First-principles data

Ga3 Os1 Tb1 (Pm-3m) by r²SCAN -> ωp 3.43 eV, root mean square (RMS) electron velocity on the Fermi surface 4.34 ×10⁵ m/s, λ × ρ0 21.2 ×10⁻¹⁶ Ω m²
Cu4 Ge3 Pd1 Sr2 (P-4m2) by r²SCAN -> ωp 4.46 eV, root mean square (RMS) electron velocity on the Fermi surface 5.96 ×10⁵ m/s, λ × ρ0 15.3 ×10⁻¹⁶ Ω m², ωp,min 2.10 eV, highest plasma frequency ωp in any direction 5.26 eV, ρ × λ (best axis) 11.1 ×10⁻¹⁶ Ω m²
Si1 Zr8 (I4/mmm) by r²SCAN -> ωp 3.05 eV, root mean square (RMS) electron velocity on the Fermi surface 2.98 ×10⁵ m/s, λ × ρ0 17.2 ×10⁻¹⁶ Ω m², ωp,min 2.94 eV, highest plasma frequency ωp in any direction 3.10 eV, ρ × λ (best axis) 16.6 ×10⁻¹⁶ Ω m²
Ag1 N1 Te2 (Cmmm) by r2SCAN+rVV10 -> ωp 4.55 eV, root mean square (RMS) electron velocity on the Fermi surface 9.05 ×10⁵ m/s, λ × ρ0 24.6 ×10⁻¹⁶ Ω m², highest plasma frequency ωp in any direction 6.99 eV, ρ × λ (best axis) 12.6 ×10⁻¹⁶ Ω m²
Al1 Sb3 Zr5 (P6_3/mcm) by r²SCAN -> ωp 2.27 eV, root mean square (RMS) electron velocity on the Fermi surface 2.98 ×10⁵ m/s, λ × ρ0 32.1 ×10⁻¹⁶ Ω m², ωp,min 2.12 eV, highest plasma frequency ωp in any direction 2.53 eV, ρ × λ (best axis) 28.9 ×10⁻¹⁶ Ω m²
Cd1 In5 La2 (I4/mmm) by r²SCAN -> ωp 4.74 eV, root mean square (RMS) electron velocity on the Fermi surface 7.03 ×10⁵ m/s, λ × ρ0 16.6 ×10⁻¹⁶ Ω m², ωp,min 4.73 eV, highest plasma frequency ωp in any direction 4.75 eV, ρ × λ (best axis) 16.3 ×10⁻¹⁶ Ω m²
Cu1 La2 Mg4 Ni1 (Amm2) by r²SCAN -> ωp 2.93 eV, root mean square (RMS) electron velocity on the Fermi surface 3.99 ×10⁵ m/s, λ × ρ0 24.4 ×10⁻¹⁶ Ω m², ωp,min 2.27 eV, highest plasma frequency ωp in any direction 3.67 eV, ρ × λ (best axis) 16.4 ×10⁻¹⁶ Ω m²
LaRhGa2 (Cmcm) by r²SCAN -> ωp 3.94 eV, root mean square (RMS) electron velocity on the Fermi surface 4.89 ×10⁵ m/s, λ × ρ0 16.3 ×10⁻¹⁶ Ω m², ωp,min 3.78 eV, highest plasma frequency ωp in any direction 4.18 eV, ρ × λ (best axis) 14.5 ×10⁻¹⁶ Ω m²